DFT results

| Compound | Symmetry | Case | Method | Remark | Result |
|---|---|---|---|---|---|
| monoclinic HfO2 | No. 14 | Sn_Hf-Zr_Hf associate, charge -2, atom: Zr with 7 O at 1.98 to 2.28 Å, part of the defect | r²SCAN ΔSCF | such values missed their lab check, which had only other elements; less sure, as charge may have moved towards the hole | core-level Zr 3d binding-energy shift (relative to Zr on Hf's site at charge 0) -0.94 eV; final-state (screening) part of the Zr 3d shift (relative to Zr on Hf's site at charge 0) -0.36 eV |
| B4 Al0.75Sc0.25N with 2.08% P occupancy of the anion site | - | 0 GPa, one Al36Sc12PN47 quasirandom supercell, lowest of the unconstrained ferroelectric switching paths found, 48 formula units | r2SCAN | not checked against measurements | switching barrier 64.7 meV per formula unit |
| aqueous protolytic equilibrium [Pt(C2H3N3)(H2O)3]²⁺ ⇄ [Pt(C2H3N3)(OH)(H2O)2]⁺ + H⁺ | - | ligand, in any protonation state: 1,2,4-triazole | r²SCAN-D4/SMD//B3LYP-D4 with no outer waters and a literature proton hydration energy | the same calculation in ωB97M-V/SMD missed its lab check; the method's mean absolute error on like measurements is 4.0 log units | pKa at 25 °C -1.9 |
| reaction in which H2O2 in water oxidizes the cadmium–sulfur bond of the CdS model cluster Cd(OH)(H2O)2-SH | - | explicit solvation by 3 extra waters, 1 molar etchant, oxidation in more than one elementary step | ωB97M-V/SMD//B3LYP-D4 | this method missed its lab check; probably too high, as this functional overestimates saddles with a long O-O bond; includes the metal's uptake of water; the metal may hold too few waters | Gibbs energy of the second transition state relative to the separated reactants (S-O forms, Cd-S breaks, O-O breaks and H transfer, 25 °C) 120.0 kJ/mol |
| Si–O bond scission by water in the aqueous phase for silicon oxynitride modeled as the Si(OH)3-OSi(NH2)3 cluster | - | model with 3 extra explicit waters, reacting associatively in pure water | PBE0-D3(BJ)/SMD//B3LYP-D4 | this method missed its lab check; in ωB97M-V/SMD it lies below a neighboring minimum, so is no barrier from that side | Gibbs energy of the first transition state relative to the separated reactants (Si-O forms, 25 °C) 56.3 kJ/mol |
| surface step Hf(NH2)F2* + H* → Hf(NH2)F* + HF* on the Hf/N-terminated (100) face of HfN | - | - | harmonic transition-state theory on RPBE//rev-vdW-DF2 | freeing the products takes more than this barrier; only an estimate, as no saddle converged; a reactant or product has no intact minimum | log10 of the forward rate constant in s⁻¹ (200 °C, per site at unit coverages) -17.4; log10 of the forward rate constant in s⁻¹ (300 °C, per site at unit coverages) -12.2; log10 of the forward rate constant in s⁻¹ (400 °C, per site at unit coverages) -8.5 |
| bare Ge(100), with buckled dimers (p(2×2)) | - | N atom (bonded to 2 C and Ti; one of 2 alike) of intact adsorbed Ti(NMe2)4, coverage 0.78 per nm² | HSE06 ΔSCF on r²SCAN+rVV10 geometries | not checked against measurements; less sure, as electrons probably drifted into a level that the hole pulls down | core-level N 1s binding-energy shift (relative to N bonded to 2 C and Ti in gaseous Ti(NMe2)4) 0.09 eV |
| hexagonal MoTe2 (2H, P63/mmc) with 12.5% Re occupancy of the Mo site (1.6×10²¹ Re atoms/cm³) | - | layered bulk, q = 0 dopants in a periodic supercell, cell fixed at the host r2SCAN+rVV10 lattice, dopant site mm2, spin-orbit coupling not included | TASK on r²SCAN+rVV10 geometries | not checked against measurements; another form is close in energy, and other methods may prefer it; one dopant per cell can't show mixed charge states | number of free carriers per dopant in the host's bands 0.00 |
| one Ti_N substitutional defect at 2.1 Å depth under the TiN(100) surface | - | Ti moves off-site on relaxation | RPBE on rescaled rev-vdW-DF2 geometries | the same calculation in rev-vdW-DF2 missed its lab check on pure metals; metastable, as a structure with a displaced host atom lies over 1 eV lower; reference state: run without spin, though it may be magnetic | segregation energy (from the like site 4.3 Å deep, negative if this site is favored) 0.40 eV |
| slab model of the monoclinic HfO2 (001) surface (P21/c, free-standing, 6 cation layers) | - | 2×1 cell, bare faces, 2 lutetium in place of hafnium and 1 oxygen vacancy per 53 Å² cell, dopants in the first cation layer from the surface | r²SCAN+rVV10 | not checked against measurements; the k-mesh can miss a band edge; 4f levels left out | ionisation energy (face near the dopants) 6.87 eV; ionisation energy (far face) 7.27 eV; electron affinity (face near the dopants) 2.81 eV; electron affinity (far face) 3.21 eV; calculated band gap (counting any surface states) 4.1 eV |
| pristine Rh(111) | - | band of the symmetric Ru-C stretch of CH bonded to two C and Ru (one mode per cell) at the reacting site after the step RuCp2 → Ru(C5H5)* + C5H5*, computational cell 1.0 nm² in area | r²SCAN+rVV10 | not checked against measurements; the product may have lower forms | infrared intensity (per cell, field normal to the surface) 0.8 km/mol |
| amorphous gallium-zinc oxide (1:2 Ga:Zn) | - | O atom (of a hydroxyl; neighbours Ga at 1.89 Å (which has 4 O), Zn at 2.03 Å (4 O); H at 0.999 Å; 1.0 Å from the defect) at interstitial H (charge +1; as a hydroxyl; nearest metals Ga at 2.4 Å, Zn at 2.4 Å, Zn at 2.5 Å, Zn at 2.9 Å and Zn at 3.0 Å), broadening of 1 eV, energy axis shifted so the ZnO peak matches experiment | r²SCAN with half a core hole | not checked against measurements; a learned potential made the glass; includes a lasting rearrangement of the glass | peak cross-section of the O K-edge absorption (1st of 2 peaks) 0.93 Mb; peak cross-section of the O K-edge absorption (2nd of 2 peaks) 1.37 Mb |
| alpha-quartz SiO2 | - | Al_Si-Na_i associate, charge -1, spin 1/2, about C1 symmetry, nucleus: O with 2 Si at 1.59 to 1.73 Å and 1 Na at 2.43 Å, 1.73 Å from the atom with the most spin | r²SCAN on HSE06 geometries | this charge is never the stable one | quadrupole coupling eQVzz/h of ¹⁷O -4.89 MHz; net spin on the atom (in its Voronoi cell) 0.020 electrons |
| fluorinated monoclinic ZrO2(-111) surface at a F coverage of 18.0 nm⁻² | - | ligand transfer F* + AlCl(CH3)2 → Cl* + AlF(CH3)2, which hands Cl to a top Zr atom (originally bonded to 5 F and 3 O; already with 1 Cl in place of as many F), periodic surface cell, 1.33 nm² in area | ωB97M-V//r²SCAN+rVV10 | not checked against measurements; the ligand ends on another atom; the starting surface has a lower form; the surface is metastable, as it has a lower form | reaction energy (from the separated reactants to the separated products) 0.09 eV; desorption energy of the gaseous product 1.05 eV |
| MgZnO2(Pmc21):Ga_Mg 12.5%, 2.6×10²¹ cm⁻³ | - | ordered alloy, periodically repeated neutral dopants, lattice constants fixed at the undoped r2SCAN values, no SOC | r2SCAN | not checked against measurements | band velocity relative to the undoped band's (corrected for the array's band folding, at the Fermi surface) 0.99; spectral weight kept by the unfolded band (at the Fermi surface) 92 %; share of the band on Ga (at the Fermi surface) 7.1 %; share of the band on the replaced atom before doping (at the Fermi surface) 1.0 % |
| single Br atom interacting with a perfect free-standing monolayer of 1H-WSe2 | - | - | transition-state theory on rev-vdW-DF2 on r²SCAN+rVV10 geometries | not checked against measurements; bonds of the sheet break open; new bonds form within the sheet; the atom probably desorbs more easily than it passes; rough, by a factor of ten or more; no tunnelling | log10 of the rate of crossing the barrier through the sheet in s⁻¹ (from where it lands, 25 °C) -115.9; log10 of the rate of crossing the barrier through the sheet in s⁻¹ (from where it lands, 400 °C) -45.0 |
| surface step AlH2(acac)* → AlH2* + acac* on the Ir(111) surface | - | acac: acetylacetonate | harmonic transition-state theory on rev-vdW-DF2 | this method missed its lab check on barriers; the barrier may be far too high, as the path may not begin at the reactant's lowest pose | log10 of the reaction probability per collision from the gas (300 °C) 0.0 |
| 4H-SiC | - | Be_Si-O_i associate, 4H polytype, charge -1, Cs symmetry, local vibrational mode: the 2nd highest of 4, mostly of atoms other than the defect's O and Be | HSE06 at r²SCAN's lattice | - | harmonic wavenumber 1025 cm-1 |
| amorphous phase of Hf2Si2O5N2 | - | one N2 molecule, static geometry at the minimum-energy site of one simulation cell, centre 3.06 Å from the closest atom of the guest-free glass, closest contact N···Hf = 2.63 Å | r²SCAN+rVV10 | a learned potential made the glass | harmonic wavenumber of the guest with the glass held still (highest mode) 2490 cm-1; harmonic wavenumber of the guest with the glass held still (2nd highest mode) 210 cm-1; harmonic wavenumber of the guest with the glass held still (3rd highest mode) 180 cm-1; harmonic wavenumber of the guest with the glass held still (4th highest mode) 130 cm-1; harmonic wavenumber of the guest with the glass held still (5th highest mode) 120 cm-1; harmonic wavenumber of the guest with the glass held still (6th highest mode) 90 cm-1 |
| reaction TaCp2(NH)* → TaCp2* + NH* on N-terminated ε-TaN(10-11) | - | - | r²SCAN+rVV10//rev-vdW-DF2 | this method puts whole depositions too far uphill | reaction energy (each species adsorbed separately) -0.41 eV |
| reaction HI* → H* + I* on Al/Ir-terminated IrAl(110) precovered with 4.9 I per nm² | - | slab area 1.02 × 10⁻¹⁴ cm² per cell | rev-vdW-DF2 | - | I-H distance in the transition state (breaking bond) 1.75 Å; magnitude of the transition state's imaginary frequency (rigid slab) 444 cm-1; net Bader charge on the adsorbate in the transition state 0.08 e; zero-point correction to the forward barrier -0.04 eV |
| amorphous In-Ga-Zn-O (In:Ga:Zn = 1:2:1) | - | mean spectrum of 8 random O atoms, no defects, quench #7, broadening = 1 eV, energy calibrated to expt. ZnO peak | LAK with a full core hole on r²SCAN geometries | not checked against measurements; a learned potential made the glass | peak cross-section of the O K-edge absorption (1st of 2 peaks) 0.92 Mb; peak cross-section of the O K-edge absorption (2nd of 2 peaks) 0.88 Mb |
| GaN(0001), with three Cl for every four top Ga atoms | - | one impact of a neutral 50 eV Ar atom, incident along the normal, on a line that passes 1.65 Å from Cl 1.8 Å above the top and 1.91 Å from Cl 1.8 Å above the top, slab at 0 K, at the moment of the greatest force on the projectile | r²SCAN molecular dynamics | one trajectory, not a mean | force on the projectile 86.5 eV/Å; distance from the projectile to the nearest Ga atom 1.36 Å; depth of the projectile (below the host's highest atom, negative above it) -1.19 Å |
| AlH(CH3)2Cl* dissociation into AlH(CH3)Cl* and CH3* on the Al/Ru-terminated RuAl(110) surface | - | - | harmonic transition-state theory on r²SCAN+rVV10//rev-vdW-DF2 | the same calculation in rev-vdW-DF2 missed its lab check on barriers; only an estimate, as no saddle converged; the slab's lower magnetic state isn't used; further bonds break past the saddle | log10 of the forward rate constant in s⁻¹ (200 °C) 12.0; log10 of the forward rate constant in s⁻¹ (300 °C) 12.2; log10 of the forward rate constant in s⁻¹ (400 °C) 12.3; log10 of the backward rate constant in s⁻¹ (300 °C, per site at unit coverages) 4.9 |